r2SCAN + Landauer transport gives the Σ7 (321)[-111] symmetric tilt grain boundary in bcc V (remark: this method missed its lab check; may be that of a magnetically ordered state, which other functionals don't give) a specific resistance of 0.602 fΩ m², an average electron reflection coefficient of 56.0 % and a G/A (Landauer) of 0.9298 ×10¹⁵ S/m².

r2SCAN + Landauer transport predicts that the (0001)-oriented NbSi₂–Cl–NbSi₂ sandwich with C40-structure leads and 6.7 interlayer atoms per nm² (listed from the bottom up, close-packed rows parallel) (remark: this method missed its lab check on sharp joins of pure metals; an idealized interface; it has moments that may be an artifact) has a specific resistance of 9.46 fΩ m², an average electron reflection coefficient of 76.6 % and a G/A (Landauer) of 0.08094 ×10¹⁵ S/m².

PBEsol with spin–orbit coupling + Landauer transport gives the Σ87 (11 -7 2)[11-2] symmetric tilt grain boundary in bcc W (remark: the same calculation in r2SCAN missed its lab check) a specific resistance of 1.43 fΩ m², an average electron reflection coefficient of 52.7 % and a G/A (Landauer) of 0.3681 ×10¹⁵ S/m².

LAK + Landauer transport predicts that the asymmetric 44° grain boundary (0 1 -3)/(0 2 -1) in MnP-type NiSi (remark: the same calculation in r2SCAN missed its lab check on pure metals' clean boundaries; may not be converged) has a specific resistance of 2.07 fΩ m², a 1 − T̄ for electrons incident from the (0 1 3̄) grain (T̄ = mean transmission probability) of 50.7 %, a 1 − T̄ for electrons incident from the (0 2 1̄) grain (T̄ = mean transmission probability) of 55.4 % and a G/A (Landauer) of 0.2555 ×10¹⁵ S/m².

LAK + Landauer transport gives the fcc Ir(111)/hcp Re(0001)/fcc Ir(111) junction with 4 atomic layers of Re (listed from the bottom up, strained by up to 1%, close-packed rows parallel, the two leads aligned) (remark: the same calculation in r2SCAN missed its lab check on sharp joins of pure metals; an idealized interface) a specific resistance of 1.14 fΩ m², an average electron reflection coefficient of 67.6 % and a G/A (Landauer) of 0.5928 ×10¹⁵ S/m².

r2SCAN + Landauer transport predicts that the Σ53 (6-41)[11-2] symmetric tilt grain boundary in bcc Ta (remark: this method missed its lab check; may depend on the cell's size) has a specific resistance of 1.11 fΩ m², an average electron reflection coefficient of 65.8 % and a G/A (Landauer) of 0.5903 ×10¹⁵ S/m².

PBEsol + Landauer transport gives the fcc Ir(111) / 4 atomic planes of fcc Al(111) / fcc Ir(111) junction (listed from the bottom up, strained by up to 2.5%, close-packed rows parallel, the two leads twinned) (remark: the same calculation in r2SCAN missed its lab check on sharp joins of pure metals; an idealized interface; a layer is distorted or partly rebuilt) a specific resistance of 1.64 fΩ m², an average electron reflection coefficient of 75.4 % and a G/A (Landauer) of 0.4599 ×10¹⁵ S/m².

LAK + Landauer transport gives the Σ19 (532)[-111] symmetric tilt grain boundary in fcc Ag (remark: the same calculation in r2SCAN missed its lab check) a specific resistance of 0.173 fΩ m², an average electron reflection coefficient of 13.2 % and a G/A (Landauer) of 0.7611 ×10¹⁵ S/m².

LAK + Landauer transport predicts that the Mo/S/Mo sandwich with bcc (110) leads and an S coverage of 7.1 atoms/nm² (listed from the bottom up, close-packed rows parallel) (remark: the same calculation in r2SCAN missed its lab check on sharp joins of pure metals; an idealized interface) has a specific resistance of 0.988 fΩ m², an average electron reflection coefficient of 52.5 % and a G/A (Landauer) of 0.5309 ×10¹⁵ S/m².

r2SCAN + Landauer transport predicts that the sigma-3 asymmetric tilt grain boundary (771)/(113) with tilt axis [11̄0] in fcc Ir (remark: this method missed its lab check) has a specific resistance of 0.317 fΩ m², a 1 − T̄ for electrons incident from the (771) grain (T̄ = mean transmission probability) of 38.6 %, a 1 − T̄ for electrons incident from the (113) grain (T̄ = mean transmission probability) of 39.4 % and a G/A (Landauer) of 1.230 ×10¹⁵ S/m².

PBEsol + Landauer transport predicts that the symmetric tilt boundary on the (303̄4) plane of hcp rhenium, rotation axis [12̄10] (remark: the same calculation in r2SCAN missed its lab check; may depend on the cell's size) has a specific resistance of 1.07 fΩ m², an average electron reflection coefficient of 57.9 % and a G/A (Landauer) of 0.5414 ×10¹⁵ S/m².

r2SCAN + Landauer transport predicts that the Ti-terminated rock-salt TiN(111) / Al-terminated θ-CuAl2(110) junction (listed from the bottom up, matched at 19:7 surface cells, strained by up to 1.4%, each crystal's close-packed rows turned from the last one's by 10°) (remark: this method missed its lab check on sharp joins of pure metals; an idealized interface; may not be converged) has a specific resistance of 2.18 fΩ m², a mean electron reflection coefficient for incidence from the bottom TiN layer of 75.6 %, a R̄ for electrons incident from the upper CuAl₂ of 64.7 % and a G/A (Landauer) of 0.3212 ×10¹⁵ S/m².

LAK + Landauer transport gives the asymmetric 41.0° grain boundary (1 -11 7)/(3 -3 1) (Σ57) in CsCl-type RuAl (remark: the same calculation in r2SCAN missed its lab check on pure metals' clean boundaries; a form of nearly equal energy has another resistance) a specific resistance of 1.41 fΩ m², a 1 − T̄ for electrons incident from the (1 1̄1 7) grain (T̄ = mean transmission probability) of 65.4 %, a 1 − T̄ for electrons incident from the (3 3̄ 1) grain (T̄ = mean transmission probability) of 66.0 % and a G/A (Landauer) of 0.4649 ×10¹⁵ S/m².

LAK + Landauer transport gives the asymmetric 48.6° grain boundary (2 -5 0)/(-14 -1 8) (Σ87) in fcc Cu (remark: the same calculation in r2SCAN missed its lab check) a specific resistance of 0.219 fΩ m², a 1 − T̄ for electrons incident from the (2 5̄ 0) grain (T̄ = mean transmission probability) of 19.7 %, a 1 − T̄ for electrons incident from the (1̄4 1̄ 8) grain (T̄ = mean transmission probability) of 20.5 % and a G/A (Landauer) of 0.9189 ×10¹⁵ S/m².

LAK + Landauer transport gives the sigma-3 asymmetric tilt grain boundary (775̄)/(1̄ 1̄ 11) with tilt axis [11̄0] in fcc Au (remark: the same calculation in r2SCAN missed its lab check) a specific resistance of 0.199 fΩ m², a 1 − T̄ for electrons incident from the (775̄) grain (T̄ = mean transmission probability) of 13.8 %, a 1 − T̄ for electrons incident from the (1̄ 1̄ 11) grain (T̄ = mean transmission probability) of 15.6 % and a G/A (Landauer) of 0.7382 ×10¹⁵ S/m².

PBEsol + Landauer transport predicts that the fcc Ir(111)/NaCl-type TiC(001) (4 atomic layers)/fcc Ir(111) stack (listed from the bottom up, matched at 16:11:16 surface cells, strained by up to 1.3%, each crystal's close-packed rows turned from the last one's by 4° then 4°, the two leads twinned) (remark: the same calculation in r2SCAN missed its lab check on sharp joins of pure metals; an idealized interface; a lower structure may exist) has a specific resistance of 2.76 fΩ m², an average electron reflection coefficient of 84.0 % and a G/A (Landauer) of 0.3048 ×10¹⁵ S/m².